First-principles data

When Er on Ge's site in Ge4SeS3 [P-1] (an ordered alloy, on the 2i site with 3 S neighbours at a mean 2.44 Å) is calculated with HSE06, the dNN(Er–S) at q = +1 is 2.70 Å and the Er dopant offset from the lattice site at q = +1 is 0.44 Å.